compound; space group; system; method; remark; electromigration wind-force coefficient K, Z*_wind × ρ, with j parallel to the jump vector (negative = force in the direction of electron flow) [μΩ-cm]
CaSi; Cmcm; jump of one host Si atom into a neighboring Si vacancy, 2.44 Å jump with fractional vector 0, -0.14, -0.5; LAK + a wind-force scattering model; the same calculation in r2SCAN missed its lab check; -471